Q: What does LAK on r2SCAN geometries give for an H atom (neighbours In at 1.94 Å (which has 5 O), In at 2.09 Å (5 O); nearest O at 2.64 and 2.72 Å) at an O vacancy holding two H (charge +2; as one H on metal and a hydroxyl; the missing O was bonded to 3 In and 1 Zn; nearest metals In at 2.0 Å, Zn at 2.1 Å, In at 2.3 Å, In at 2.7 Å and Ga at 3.1 Å) in In-Ga-Zn oxide (amorphous, 4:2:3 metal atomic ratio) (remark: such values missed their lab check, which had only other elements; a learned potential made the glass)?
A: The quadrupole coupling C_Q of ²H is -0.027 MHz and the field-gradient asymmetry η is 0.77.

Task: estimate the HSE06 on r2SCAN geometries result for an H atom (neighbours In at 1.87 Å (which has 5 O), In at 2.00 Å (5 O); nearest O at 2.47 and 2.51 Å) at interstitial H (charge -1; as H on metal; nearest metals In at 1.9 Å, In at 2.0 Å, Ga at 2.8 Å, Ga at 3.0 Å and In at 3.5 Å) in In-Ga-Zn oxide (amorphous, 3:2:1 metal atomic ratio) (remark: such values missed their lab check, which had only other elements; a learned potential made the glass; the structure isn't a minimum in HSE06; usually not the lowest form at this charge).
Answer: quadrupole coupling C_Q of ²H 0.038 MHz and field-gradient asymmetry η 0.75

Task: estimate the LAK on r2SCAN geometries result for an H atom (of a hydroxyl; nearest O at 0.986 and 1.88 Å; its O has Zn at 2.07 Å (which has 5 O), In at 2.23 Å (6 O), In at 2.30 Å (6 O)) at interstitial H (charge +1; as a hydroxyl; nearest metals In at 2.3 Å, Zn at 2.5 Å, In at 2.6 Å, Zn at 3.0 Å and In at 3.1 Å) in amorphous In-Ga-Zn oxide (In:Ga:Zn = 2:1:3) (remark: such values missed their lab check, which had only other elements; a learned potential made the glass).
Answer: quadrupole coupling C_Q of ²H 0.232 MHz and field-gradient asymmetry η 0.05

Q: What does HSE06 on r2SCAN geometries give for an H atom (neighbours Ga at 1.68 Å (which has 4 O), In at 1.92 Å (5 O); nearest O at 2.63 and 2.65 Å) at an O vacancy holding one H (charge +1; as H on metal; the missing O was bonded to 1 In and 3 Ga; nearest metals Ga at 1.8 Å, In at 2.0 Å, Ga at 2.5 Å, Ga at 2.7 Å and Ga at 3.0 Å) in amorphous In-Ga oxide (In:Ga = 1:1) (remark: such values missed their lab check, which had only other elements; a learned potential made the glass)?
A: The quadrupole coupling C_Q of ²H is 0.083 MHz and the field-gradient asymmetry η is 0.03.

Q: What does r2SCAN meta-GGA give for an H atom (of a hydroxyl; nearest O at 0.973 and 2.14 Å; its O has In at 2.15 Å (which has 5 O), In at 2.20 Å (6 O), Zn at 2.27 Å (5 O)) at interstitial H (charge +1; as a hydroxyl; nearest metals Zn at 2.3 Å, In at 2.4 Å, In at 2.5 Å, Zn at 2.6 Å and In at 3.0 Å) in In-Ga-Zn oxide (amorphous, 5:1:6 metal atomic ratio) (remark: such values missed their lab check, which had only other elements; a learned potential made the glass)?
A: The quadrupole coupling C_Q of ²H is 0.271 MHz and the field-gradient asymmetry η is 0.02.

Task: estimate the r2SCAN meta-GGA result for an H atom (neighbours Zn at 1.63 Å (which has 3 O), Zn at 1.95 Å (3 O); nearest O at 2.60 and 2.63 Å) at an O vacancy holding two H (charge 0; as two H on metals; the missing O was bonded to 1 In and 3 Zn; nearest metals Zn at 1.9 Å, Zn at 2.1 Å, Zn at 2.3 Å, In at 2.6 Å and Zn at 3.1 Å) in In-Ga-Zn oxide (amorphous, 1:1:4 metal atomic ratio) (remark: such values missed their lab check, which had only other elements; a learned potential made the glass).
Answer: quadrupole coupling C_Q of ²H 0.046 MHz and field-gradient asymmetry η 0.52

Task: estimate the HSE06 on r2SCAN geometries result for an H atom (of a hydroxyl; nearest O at 0.969 and 2.37 Å; its O has In at 2.14 Å (which has 6 O), In at 2.34 Å (6 O), In at 2.43 Å (5 O)) at interstitial H (charge +1; as a hydroxyl; nearest metals In at 2.5 Å, In at 2.8 Å, In at 2.9 Å, In at 3.1 Å and In at 3.1 Å) in In-Ga-Zn oxide (amorphous, 3:1:1 metal atomic ratio) (remark: such values missed their lab check, which had only other elements; a learned potential made the glass).
Answer: quadrupole coupling C_Q of ²H 0.293 MHz and field-gradient asymmetry η 0.04

Q: What does HSE06 on r2SCAN geometries give for an H atom (neighbours In at 1.79 Å (which has 5 O), Zn at 1.95 Å (4 O); nearest O at 2.47 and 2.50 Å) at interstitial H (charge -1; as H on metal; nearest metals In at 1.8 Å, Zn at 2.0 Å, In at 2.8 Å, In at 2.9 Å and Ga at 2.9 Å) in In-Ga-Zn oxide (amorphous, 2:1:1 metal atomic ratio) (remark: such values missed their lab check, which had only other elements; a learned potential made the glass; usually not the lowest form at this charge)?
A: The quadrupole coupling C_Q of ²H is 0.066 MHz and the field-gradient asymmetry η is 0.12.